alpha-cristobalite SiO2 (101) surface carrying 4.9 × 10¹⁴ single silanols/cm², band of the antisymmetric Si-O stretch of O bonded to Mg and two Si (mixed with the bend of OH bonded to Si; 2 modes per cell) at the reacting site before the step Mg-O-H* + Hf(NMe2)4 → Mg-O-Hf(NMe2)3* + HNMe2 (earlier: MgCp2 binds at O-H and loses Cp as CpH, then H2O replaces the grafted group's Cp with OH, releasing CpH), 1.6 nm² surface cell by DFT (PBEsol) (remark: not checked against measurements; other bonds also changed, which the equation doesn't show) → out-of-plane IR intensity per cell 26 km/mol